DFT results

SrAuSn3 (Cmmm, orthorhombic) was studied in r²SCAN, where its V/N equals 28.2 Å^3/atom.
Within r²SCAN+U, MnV5O12 (C2, monoclinic) is found to have a C46 of -5.0 GPa.
PdZnAl4 (I41/amd) was studied in r²SCAN (remark: metallic, and in good metals electrons carry most of the heat), where its ratio of bulk modulus to shear modulus equals 2.06, its longitudinal speed of sound equals 6.07 km/s, its S-wave velocity V_S equals 3.30 km/s, its average sound velocity equals 3.68 km/s, its T_D equals 425 K and its κ_min equals 1.1 W m-1 K-1.
Within r²SCAN+rVV10 shifted to the HSE06 gap, 2H-NbS2 (P63/mmc, hexagonal) is found to have a long-wavelength index of refraction of 4.80, a high-frequency dielectric constant of 23.1, a RI at 589 nm of 2.91, a long-wavelength Δn of 1.757, a double refraction for 589 nm light of 1.102 and an absorption threshold for vertical transitions at α = 1 μm⁻¹ of 0.63 eV.
Nb14WGe (Cmmm, orthorhombic) was studied in r²SCAN, where its mean net atomic charge of Nb from Bader analysis equals 0.14 e, its mean net atomic charge of W from Bader analysis equals -0.89 e and its mean net atomic charge of Ge from Bader analysis equals -1.10 e.
Within r²SCAN, BaMg2ZnSi (I4mm, tetragonal) is found to have a real part of the dielectric function at 633 nm of -1.7 and an imaginary part of the relative permittivity at 633 nm of 23.
Sc2TiCu (P4/mmm, tetragonal) was studied in r²SCAN, where its mean net atomic charge of Sc from Bader analysis equals 1.23 e, its mean net atomic charge of Ti from Bader analysis equals -0.84 e and its mean net atomic charge of Cu from Bader analysis equals -1.62 e.
Within r²SCAN, Zr2Ni2Sn (P42/mnm, tetragonal) is found to have a Fermi-level DOS including spin-orbit effects of 0.54 per eV per atom.